Simulation summary

PBEsol run on (1 1 0) FePt₂Zn surface (P4/mmm), d_slab = 5.9 Å finished: work function = 5.04 eV
GAM run on (1 0 0) Au₃In₅Sb surface (Imm2), d_slab = 9.3 Å finished: work function = 4.10 eV
WC run on (11-20) YScCS surface (R3m), d_slab = 8.9 Å (remark: doubtful) finished: work function = 2.95 eV
PBEsol run on Ag₃Cu, thin (0001)-oriented layer, thickness ≈ 9 Å, Au substituted for the outermost Ag (remark: doubtful) finished: work function = 5.00 eV
PBEsol run on (1 0 0) Ag₂CuSnSe₄ surface (I-4), d_slab = 8.8 Å finished: work function = 5.06 eV
r2SCAN+rVV10 run on YAuAgIn (F-43m), (110) surface, 9.7 Å film finished: work function = 3.92 eV
v2-sregTM run on GeSbTe₃, two-dimensional structure finished: work function = 4.99 eV
TM run on (0001) NiSn₃ surface (P6₃/m), d_slab = 4.0 Å finished: work function = 4.22 eV
HSEsol run on (1 0 0) BaMg₂AgSi surface (I4mm), d_slab = 6.8 Å finished: work function = 3.47 eV
r²SCAN run on Au5Cu (Amm2), (010) surface, 8.5 Å film finished: work function = 5.00 eV
mBEEF run on (1 1 0) pyrite-type RhO₂ surface, d_slab = 6.8 Å finished: work function = 5.92 eV
mBEEF run on (1 0 0) LaPt₃Sb surface (I4mm), d_slab = 12.5 Å finished: work function = 3.97 eV
r²SCAN run on (1 0 0) Cr₅Al surface (Cmmm), d_slab = 8.2 Å (remark: doubtful) finished: work function = 4.64 eV
HSE06 run on (1 0 0) PdAuSn₆Sb₂ surface (C2), d_slab = 5.8 Å (remark: doubtful: the cells may differ in a second way, such as a distortion that only some of them made, so their differences needn't come from the stated change) finished: work function = 3.93 eV
PBEsol run on Zr2NbSe6, sheet finished: work function = 5.10 eV
HISS run on (11-20) La₂CuSi surface (R3m), d_slab = 8.4 Å finished: work function = 3.01 eV
WC run on (1 0 1) La₄YSn₃ surface (I4/mcm), d_slab = 11.1 Å finished: work function = 2.53 eV
v2-sregTM run on (1 0 1) LaY₄Al₅ surface (P4/mmm), d_slab = 10.6 Å finished: work function = 3.50 eV
MS-B86bl run on (11-20) Ta₂AlC surface (R3m), d_slab = 9.2 Å finished: work function = 3.50 eV
LDA run on TaIr, thin (101)-oriented layer, ~11 Å slab cut parallel to {210} of the cubic parent structure, with Rh occupying the outermost Ir sites finished: work function = 4.44 eV
LDA run on (1 0 1) Co₅Si surface (P4/mmm), d_slab = 7.4 Å finished: work function = 4.53 eV
optB88-vdW run on (0 1 0) Sc₇Ge₂Te₂ surface (Imm2), d_slab = 13.7 Å finished: work function = 3.83 eV
PBEsol+D3 run on (1 0 0) Au₄Ag₃In₂ surface (C2/m), d_slab = 8.8 Å finished: work function = 4.32 eV
r²SCAN run on Ti4CoCu3 (I4mm), (100) surface, 6.4 Å film finished: work function = 4.21 eV